hexagonal Sr<sub>2</sub>Cu<sub>3</sub>Al<sub>6</sub> (No. 189) was studied in PET-MAD-S 1.6 (machine-learned potential), where its modulus of rigidity (Hill average) equals 37.54 GPa, its E<sub>VRH</sub> equals 93.35 GPa, its single-crystal elastic constant C11 equals 108.2 GPa, its single-crystal elastic constant C12 equals 37.93 GPa, its single-crystal elastic constant C13 equals 37.72 GPa and its single-crystal elastic constant C33 equals 102.8 GPa.

TiIr2Al8 (Immm) was studied in HSE06, where its modulus of rigidity (Hill average) equals 96.79 GPa, its E<sub>VRH</sub> equals 236.8 GPa and its Poisson's ratio (Voigt–Reuss–Hill average) equals 0.224.

monoclinic SnGe<sub>3</sub>STe<sub>3</sub> (No. 6) was studied in r2SCAN, where its modulus of rigidity (Hill average) equals 19.99 GPa, its E<sub>VRH</sub> equals 49.56 GPa, its Poisson's ratio (Voigt–Reuss–Hill average) equals 0.240, its longitudinal wave velocity of the polycrystalline aggregate equals 3.234 km/s, its transverse elastic wave velocity in the polycrystal equals 1.892 km/s and its Θ<sub>D</sub> (elastic) equals 205.8 K.

Within PET-MAD-S 1.6 (machine-learned potential), monoclinic YLuSi<sub>2</sub> (No. 6) is found to have a modulus of rigidity (Hill average) of 60.04 GPa, an E<sub>VRH</sub> of 144.4 GPa, an alloy formation enthalpy from the Cmcm parent compounds YSi and LuSi of 19.46 meV/atom, a Poisson's ratio (Voigt–Reuss–Hill average) of 0.203, a longitudinal wave velocity of the polycrystalline aggregate of 5.013 km/s and a transverse elastic wave velocity in the polycrystal of 3.062 km/s.

Within MACE-MPA-0 (machine-learned potential), LaAg4Al2 (I4/mmm) is found to have a modulus of rigidity (Hill average) of 24.33 GPa, an E<sub>VRH</sub> of 66.21 GPa, a single-crystal elastic constant C11 of 106.0 GPa, a single-crystal elastic constant C12 of 79.71 GPa, a single-crystal elastic constant C13 of 44.20 GPa and a single-crystal elastic constant C33 of 165.6 GPa.

Within PET-OMAD-S (machine-learned potential), rhombohedral MgCdHg<sub>3</sub>S<sub>5</sub> (No. 160) is found to have a modulus of rigidity (Hill average) of 15.20 GPa, an E<sub>VRH</sub> of 41.95 GPa, a single-crystal elastic constant C11 of 84.70 GPa, a single-crystal elastic constant C12 of 48.60 GPa, a single-crystal elastic constant C13 of 42.33 GPa and a single-crystal elastic constant C33 of 87.74 GPa.

Ga3Al5As6Sb2 (R3m) was studied in BEEF-vdW, where its modulus of rigidity (Hill average) equals 34.45 GPa, its E<sub>VRH</sub> equals 85.87 GPa, its single-crystal elastic constant C11 equals 107.0 GPa, its single-crystal elastic constant C12 equals 34.30 GPa and its single-crystal elastic constant C13 equals 26.78 GPa.

monoclinic CaZrGe<sub>2</sub>O<sub>7</sub> (No. 5) was studied in PBEsol (remark: doubtful: the cell is unstable against strain in DFT), where its modulus of rigidity (Hill average) equals 23.58 GPa, its E<sub>VRH</sub> equals 66.49 GPa, its Poisson's ratio (Voigt–Reuss–Hill average) equals 0.410, its longitudinal wave velocity of the polycrystalline aggregate equals 5.940 km/s, its transverse elastic wave velocity in the polycrystal equals 2.320 km/s and its Θ<sub>D</sub> (elastic) equals 329.7 K.

Within MACE-MPA-0 (machine-learned potential), monoclinic Ni<sub>2</sub>PtAuBi<sub>6</sub> (No. 6) is found to have a modulus of rigidity (Hill average) of 17.64 GPa, an E<sub>VRH</sub> of 47.63 GPa, an ω<sub>max</sub>(Γ) of the simulation cell of 167.6 cm^-1, an alloy formation enthalpy from the P21/m parent compounds NiAuBi<sub>3</sub> and NiPtBi<sub>3</sub> of 4.545 meV/atom, a Poisson's ratio (Voigt–Reuss–Hill average) of 0.350 and a longitudinal wave velocity of the polycrystalline aggregate of 2.546 km/s.

tetragonal MgAc<sub>2</sub>O<sub>4</sub> (No. 139) was studied in MACE-MPA-0 (machine-learned potential), where its modulus of rigidity (Hill average) equals 72.84 GPa, its E<sub>VRH</sub> equals 182.7 GPa, its single-crystal elastic constant C11 equals 229.8 GPa, its single-crystal elastic constant C12 equals 53.81 GPa, its single-crystal elastic constant C13 equals 82.14 GPa and its single-crystal elastic constant C33 equals 221.0 GPa.

monoclinic In<sub>2</sub>HfSiO<sub>7</sub> (No. 8) was studied in PBEsol, where its modulus of rigidity (Hill average) equals 43.10 GPa, its E<sub>VRH</sub> equals 115.9 GPa, its ω<sub>max</sub>(Γ) of the simulation cell equals 1019 cm^-1, its Poisson's ratio (Voigt–Reuss–Hill average) equals 0.344, its longitudinal wave velocity of the polycrystalline aggregate equals 5.446 km/s and its transverse elastic wave velocity in the polycrystal equals 2.654 km/s.

tetragonal KCuH<sub>2</sub> (No. 122) was studied in HSE06, where its modulus of rigidity (Hill average) equals 17.95 GPa, its E<sub>VRH</sub> equals 45.80 GPa, its single-crystal elastic constant C11 equals 70.79 GPa, its single-crystal elastic constant C12 equals 9.22 GPa, its single-crystal elastic constant C13 equals 26.34 GPa and its single-crystal elastic constant C33 equals 43.11 GPa.

FeCoPd2Mn2Ni2 (P2/m) was studied in PET-OMat-S (machine-learned potential), where its modulus of rigidity (Hill average) equals 58.22 GPa, its E<sub>VRH</sub> equals 134.4 GPa, its ω<sub>max</sub>(Γ) of the simulation cell equals 286.1 cm^-1, its alloy formation enthalpy from the R-3m parent compounds CoPdMnNi and FePdMnNi equals -4.733 meV/atom, its Poisson's ratio (Voigt–Reuss–Hill average) equals 0.154 and its longitudinal wave velocity of the polycrystalline aggregate equals 3.950 km/s.

Within MACE-MPA-0 (machine-learned potential), tetragonal Mg<sub>5</sub>Au<sub>4</sub>Ge (No. 123) is found to have a modulus of rigidity (Hill average) of 22.31 GPa, an E<sub>VRH</sub> of 60.18 GPa, a single-crystal elastic constant C11 of 85.65 GPa, a single-crystal elastic constant C12 of 58.96 GPa, a single-crystal elastic constant C13 of 59.19 GPa and a single-crystal elastic constant C33 of 73.59 GPa.

Within r2SCAN, Rb5CuBi2 (R-3m) is found to have a modulus of rigidity (Hill average) of 4.53 GPa, an E<sub>VRH</sub> of 12.26 GPa, a single-crystal elastic constant C11 of 26.56 GPa, a single-crystal elastic constant C12 of 10.95 GPa, a single-crystal elastic constant C13 of 3.53 GPa and a single-crystal elastic constant C33 of 36.40 GPa.

Within MACE-MPA-0 (machine-learned potential), rhombohedral InNiF<sub>6</sub> (No. 148) is found to have a modulus of rigidity (Hill average) of 31.67 GPa, an E<sub>VRH</sub> of 67.09 GPa, a single-crystal elastic constant C11 of 63.02 GPa, a single-crystal elastic constant C12 of -10.12 GPa, a single-crystal elastic constant C13 of 13.64 GPa and a single-crystal elastic constant C33 of 77.35 GPa.

triclinic Mg<sub>3</sub>Zn<sub>4</sub>CdS<sub>2</sub>Se<sub>2</sub>Te<sub>4</sub> (No. 1) was studied in MACE-MPA-0+D3(BJ) (machine-learned potential), where its modulus of rigidity (Hill average) equals 17.99 GPa, its E<sub>VRH</sub> equals 48.27 GPa, its ω<sub>max</sub>(Γ) of the simulation cell equals 341.5 cm^-1, its alloy formation enthalpy from the P-4 parent compounds Zn<sub>2</sub>Cd<sub>2</sub>SSeTe<sub>2</sub> and Mg<sub>2</sub>Zn<sub>2</sub>SSeTe<sub>2</sub> equals 1.825 meV/atom, its Poisson's ratio (Voigt–Reuss–Hill average) equals 0.342 and its longitudinal wave velocity of the polycrystalline aggregate equals 4.038 km/s.

monoclinic Zn<sub>3</sub>HgSSe<sub>3</sub> (No. 6) was studied in MACE-MPA-0 (machine-learned potential), where its modulus of rigidity (Hill average) equals 21.42 GPa, its E<sub>VRH</sub> equals 56.76 GPa, its Poisson's ratio (Voigt–Reuss–Hill average) equals 0.325, its longitudinal wave velocity of the polycrystalline aggregate equals 3.822 km/s, its transverse elastic wave velocity in the polycrystal equals 1.947 km/s and its Θ<sub>D</sub> (elastic) equals 223.8 K.

Within PET-OMat-S (machine-learned potential), triclinic Ru<sub>4</sub>TaNb<sub>3</sub>C<sub>6</sub> (No. 1) is found to have a modulus of rigidity (Hill average) of 104.0 GPa, an E<sub>VRH</sub> of 263.0 GPa, an ω<sub>max</sub>(Γ) of the simulation cell of 707.9 cm^-1, an alloy formation enthalpy from the C2/m parent compounds Ru<sub>2</sub>Ta<sub>2</sub>C<sub>3</sub> and Ru<sub>2</sub>Nb<sub>2</sub>C<sub>3</sub> of 0.086 meV/atom, a Poisson's ratio (Voigt–Reuss–Hill average) of 0.264 and a longitudinal wave velocity of the polycrystalline aggregate of 5.952 km/s.

Within PET-OMat-S+D3(BJ) (machine-learned potential), monoclinic Mg<sub>4</sub>Zn<sub>4</sub>TeSe<sub>7</sub> (No. 6) is found to have a modulus of rigidity (Hill average) of 18.90 GPa, an E<sub>VRH</sub> of 50.72 GPa, an ω<sub>max</sub>(Γ) of the simulation cell of 303.1 cm^-1, an alloy formation enthalpy from the Pm parent compounds MgZnTe<sub>2</sub> and MgZnSe<sub>2</sub> of -4.764 meV/atom, a Poisson's ratio (Voigt–Reuss–Hill average) of 0.342 and a longitudinal wave velocity of the polycrystalline aggregate of 4.265 km/s.

Ca2HgO3 (Immm) was studied in r2SCAN, where its modulus of rigidity (Hill average) equals 31.21 GPa, its E<sub>VRH</sub> equals 86.13 GPa, its Poisson's ratio (Voigt–Reuss–Hill average) equals 0.380, its longitudinal wave velocity of the polycrystalline aggregate equals 4.967 km/s, its transverse elastic wave velocity in the polycrystal equals 2.186 km/s and its Θ<sub>D</sub> (elastic) equals 305.4 K.

Within PBEsol, orthorhombic YAsS (No. 62) is found to have a modulus of rigidity (Hill average) of 62.89 GPa, an E<sub>VRH</sub> of 153.4 GPa, a Poisson's ratio (Voigt–Reuss–Hill average) of 0.220, a longitudinal wave velocity of the polycrystalline aggregate of 5.697 km/s, a transverse elastic wave velocity in the polycrystal of 3.414 km/s and a Θ<sub>D</sub> (elastic) of 413.6 K.

cubic Ti<sub>8</sub>Mo<sub>4</sub>NiRh<sub>3</sub> (No. 221) was studied in PET-OMat-S (machine-learned potential), where its modulus of rigidity (Hill average) equals 70.79 GPa, its E<sub>VRH</sub> equals 187.5 GPa, its ω<sub>max</sub>(Γ) of the simulation cell equals 310.1 cm^-1, its alloy formation enthalpy from the Fm-3m parent compounds Ti<sub>2</sub>MoNi and Ti<sub>2</sub>MoRh equals 2.942 meV/atom, its Poisson's ratio (Voigt–Reuss–Hill average) equals 0.324 and its longitudinal wave velocity of the polycrystalline aggregate equals 5.901 km/s.

orthorhombic Nb<sub>2</sub>Mn<sub>2</sub>FeAl (No. 63) was studied in PET-OMat-S (machine-learned potential), where its modulus of rigidity (Hill average) equals 80.70 GPa, its E<sub>VRH</sub> equals 209.1 GPa, its ω<sub>max</sub>(Γ) of the simulation cell equals 426.7 cm^-1, its alloy formation enthalpy from the P63/mmc parent compounds Nb<sub>2</sub>Mn<sub>3</sub>Al and Nb<sub>2</sub>Fe<sub>3</sub>Al equals 7.173 meV/atom, its Poisson's ratio (Voigt–Reuss–Hill average) equals 0.296 and its longitudinal wave velocity of the polycrystalline aggregate equals 6.056 km/s.

tetragonal LiSrBi (No. 129) was studied in r2SCAN, where its modulus of rigidity (Hill average) equals 23.21 GPa, its E<sub>VRH</sub> equals 56.00 GPa, its single-crystal elastic constant C11 equals 69.77 GPa, its single-crystal elastic constant C12 equals 12.07 GPa, its single-crystal elastic constant C13 equals 20.95 GPa and its single-crystal elastic constant C33 equals 42.55 GPa.

Within HSE06, cubic BaCaRuAlO<sub>6</sub> (No. 216) (remark: not the ground state) is found to have a modulus of rigidity (Hill average) of 109.5 GPa, an E<sub>VRH</sub> of 274.4 GPa, a highest spin moment of any atom of 1.769 μ_B, a Poisson's ratio (Voigt–Reuss–Hill average) of 0.253, a longitudinal wave velocity of the polycrystalline aggregate of 7.564 km/s and a transverse elastic wave velocity in the polycrystal of 4.348 km/s.

Ag2Zn2AlGaSe6 (P1) was studied in HSE06, where its modulus of rigidity (Hill average) equals 22.43 GPa, its E<sub>VRH</sub> equals 59.50 GPa, its alloy formation enthalpy from the Cm parent compounds AgZnGaSe<sub>3</sub> and AgZnAlSe<sub>3</sub> equals 0.258 meV/atom, its Poisson's ratio (Voigt–Reuss–Hill average) equals 0.326, its longitudinal wave velocity of the polycrystalline aggregate equals 4.088 km/s and its transverse elastic wave velocity in the polycrystal equals 2.077 km/s.

rhombohedral barium metasilicate (BaSiO<sub>3</sub>) (No. 166) was studied in PBEsol, where its modulus of rigidity (Hill average) equals 93.25 GPa, its E<sub>VRH</sub> equals 231.0 GPa, its single-crystal elastic constant C11 equals 272.9 GPa, its single-crystal elastic constant C12 equals 97.02 GPa, its single-crystal elastic constant C13 equals 46.00 GPa and its single-crystal elastic constant C33 equals 408.2 GPa.

cubic Co<sub>4</sub>InS<sub>8</sub> (No. 216) was studied in PET-OMat-S (machine-learned potential), where its modulus of rigidity (Hill average) equals 27.18 GPa, its E<sub>VRH</sub> equals 71.82 GPa, its single-crystal elastic constant C11 equals 91.31 GPa, its single-crystal elastic constant C12 equals 54.71 GPa, its single-crystal elastic constant C44 equals 35.44 GPa and its Poisson's ratio (Voigt–Reuss–Hill average) equals 0.321.

Within HSE03, tetragonal CsRbCu<sub>2</sub>F<sub>6</sub> (No. 97) is found to have a modulus of rigidity (Hill average) of 18.82 GPa, an E<sub>VRH</sub> of 46.82 GPa, an alloy formation enthalpy from the I4/mcm parent compounds CsCuF<sub>3</sub> and RbCuF<sub>3</sub> of 6.187 meV/atom, a Poisson's ratio (Voigt–Reuss–Hill average) of 0.244, a longitudinal wave velocity of the polycrystalline aggregate of 3.451 km/s and a transverse elastic wave velocity in the polycrystal of 2.009 km/s.

tetragonal Sc<sub>2</sub>Cu<sub>3</sub> (No. 139) was studied in MACE-MPA-0 (machine-learned potential), where its modulus of rigidity (Hill average) equals 44.30 GPa, its E<sub>VRH</sub> equals 114.5 GPa, its single-crystal elastic constant C11 equals 135.9 GPa, its single-crystal elastic constant C12 equals 75.35 GPa, its single-crystal elastic constant C13 equals 69.57 GPa and its single-crystal elastic constant C33 equals 126.9 GPa.

Within PET-MAD-S 1.6 (machine-learned potential), Mg5SSe3Te (Cm, no. 8) is found to have a modulus of rigidity (Hill average) of 17.31 GPa, an E<sub>VRH</sub> of 46.18 GPa, an ω<sub>max</sub>(Γ) of the simulation cell of 348.4 cm^-1, an alloy formation enthalpy from the Imm2 parent compounds Mg<sub>5</sub>SSe<sub>4</sub> and Mg<sub>5</sub>STe<sub>4</sub> of 7.365 meV/atom, a Poisson's ratio (Voigt–Reuss–Hill average) of 0.334 and a longitudinal wave velocity of the polycrystalline aggregate of 4.660 km/s.